First-principles data

According to HSE06+D3(BJ)//r2SCAN+rVV10, a 4-atom Mn cluster on monolayer MoS2 (lowest form found, unreacted with the surface) (remark: the same calculation in r2SCAN+rVV10 missed its lab check; rests on an intact structure that is metastable against reacting with the surface; its magnetic state differs between methods) has a per-atom dissociation energy of the supported cluster into isolated adatoms of 0.52 eV, a binding energy per atom relative to free atoms (positive = bound) of 1.45 eV and a fragmentation energy, N → 2 + 2 atoms, both fragments adsorbed of 1.45 eV.